LaBa2SbO6 (space group Fm-3m) by GGA-PBEsol (remark: without LO-TO splitting) -> maximum zone-center phonon frequency (no LO-TO splitting) 736 1/cm
ThCs2Rb2O4 (space group C2/m) by SevenNet-l3i5 (machine-learned potential) -> lowest optical-branch frequency at the BZ center (negative for an imaginary mode) 48.00 1/cm
CuTa3 (space group P4/mmm) by GGA-PBEsol -> incompressibility 200 GPa
Sc4CuC2S (space group P-6m2) by vdW-DF-cx -> DOS within ~0.2 eV of E_F 0.475 states/eV per atom
ZnPt4La (space group F-43m) by BLYP -> DOS within ~0.2 eV of E_F 0.339 states/eV per atom
Zn2GeSiN4 (space group I-4), ε_biax = -1% in the (001) plane by PBEsol on HSE06 bands with spin–orbit coupling -> directionally averaged electron mobility at 300 K 662.8 cm² V⁻¹ s⁻¹, average in-plane electron mobility at 300 K (strain plane) 662.1 cm² V⁻¹ s⁻¹, electron mobility perpendicular to the strained plane at 300 K 664.1 cm² V⁻¹ s⁻¹
Sr5Mg (space group P-62m) by HSE06 hybrid DFT (remark: doubtful: it includes the strain energy of another functional's geometry) -> ΔH_f 0.07 eV per atom
Mo2S3Se (space group Pm) by DFT-LDA (remark: doubtful: it includes the strain energy of another functional's geometry) -> ΔH_f -0.91 eV per atom